At the r²SCAN+rVV10 level, (O2)ZrF5 (Cmmm) shows a field gradient Vzz (Zr) of 1.83 ×10²¹ V/m², a field gradient's asymmetry (Zr) of 0.55, a quadrupole coupling size (Zr) of 7.77 MHz and a highest NQR line (Zr) of 2.22 MHz.
According to r²SCAN shifted to the HSE06 gap, KNpF6 (Fm-3m) has a refractive index at long wavelengths of 1.36, an electronic permittivity of 1.85, a refractive index at 589 nm of 1.37, a Abbe number of 54, an onset of direct absorption at 1 per μm of 6.54 eV and a calculated onset above band gap of 3.01 eV.
According to r²SCAN+U, MnTiV4O12 (C2) has an elastic constant (C46) of -2.9 GPa.
At the r2SCAN meta-GGA level, ScAuP2 (P4/nmm) shows a states at Fermi level with spin-orbit coupling of 0.31 per eV per atom.
According to r²SCAN+rVV10, PdTeSe (P3m1) has a nearest neighbours (Pd–Se) of 2.59 Å and a nearest neighbours (Pd–Te) of 2.66 Å.
At the r2SCAN meta-GGA level, ThRu2B2 (Fddd) shows a calculated band gap with spin-orbit coupling of 0.00 eV.
According to HSE06 hybrid DFT, Sr2NiRhO5 (Cc) has a sizes of the largest moments within atomic spheres (Ni) of 1.70 μB, a sizes of the largest moments within atomic spheres (Rh) of 0.45 μB and a sizes of the largest moments within atomic spheres (O) of 0.24 μB.
At the r2SCAN meta-GGA level, CoNi4Pt7 (P-1) shows a volume of 13.6 Å³/atom.
At the r²SCAN+U+rVV10 level, CsDyVBr6 (P312) shows a volume of 38.0 Å³/atom.
At the r2SCAN meta-GGA level, ScZrTi2As2 (I4mm) shows a nearest neighbours (Ti–Ti) of 2.69 Å, a nearest neighbours (Ti–As) of 2.71 Å, a nearest neighbours (Zr–As) of 2.77 Å and a nearest neighbours (Sc–As) of 2.78 Å.
At the r2SCAN meta-GGA level, KEuGe2O6 (C2/c) shows an electrons per atom (filled shells, K 3p) of 6.0, a band centre from the valence band top (filled shells, K 3p) of -11.55 eV, an electrons per atom (filled shells, Eu 5d) of 1.1, a band centre from the valence band top (filled shells, Eu 5d) of -2.81 eV, an electrons per atom (filled shells, Eu 4f) of 6.2 and a band centre from the valence band top (filled shells, Eu 4f) of -0.88 eV.
According to r²SCAN+rVV10 shifted to the HSE06 gap, Ba3ScSb3 (P2_1/c) has a refractive index at long wavelengths of 2.89, an electronic permittivity of 8.34, a refractive index at 589 nm of 3.43, a birefringence at long wavelengths of 0.126, a birefringence at 589 nm of 0.408 and an onset of direct absorption at 1 per μm of 1.64 eV.
At the r²SCAN+rVV10 level, Na2AgYCl6 (R3) shows a calculated band gap of 4.17 eV.
At the r2SCAN meta-GGA level, TlMnVS3 (Cmcm) shows a nearest neighbours (Mn–S) of 2.28 Å, a nearest neighbours (V–S) of 2.51 Å and a nearest neighbours (Tl–S) of 3.24 Å.
According to r2SCAN meta-GGA, Y3Pt4Al2 (C2/m) has an electrons per atom (filled shells, Y 4d) of 1.9, a band centre from the Fermi level (filled shells, Y 4d) of -2.75 eV, an electrons per atom (filled shells, Pt 5d) of 9.0, a band centre from the Fermi level (filled shells, Pt 5d) of -3.77 eV, an electrons per atom (filled shells, Al 3p) of 2.3 and a band centre from the Fermi level (filled shells, Al 3p) of -3.37 eV.
At the r²SCAN+rVV10 level, Ba2SnAs2 (P4/mbm) shows a nearest neighbours (As–As) of 2.52 Å, a nearest neighbours (Sn–As) of 3.20 Å and a nearest neighbours (Ba–As) of 3.35 Å.